Crystal & Space group & Case & Method & Result \\
\hline
RhIr13Ti2 & Cm, No. 8 & closely spaced dopants & r2SCAN & mean density of states in a window of roughly ±0.4 eV centred on EF 0.710 states/eV per atom; pair interaction energy (negative = attractive) 0.012 eV \\
SnNbS3Se & P3m1, No. 156 & N_S (site 6 of 6), substituted fraction x = 1/18 & r²SCAN+D3(BJ) & mean density of states in a window of roughly ±0.4 eV centred on EF 0.334 states/eV per atom \\
Cu3Si & Pm-3m, No. 221 & (111) facet, 6.2 Å slab & HSE06 & calculated VBM–CBM gap 0.00 eV \\
LaYGa2 & P4/mmm & neutral La vacancy, 32-atom cell & r²SCAN+SOC & mean density of states in a window of roughly ±0.4 eV centred on EF 0.538 states/eV per atom \\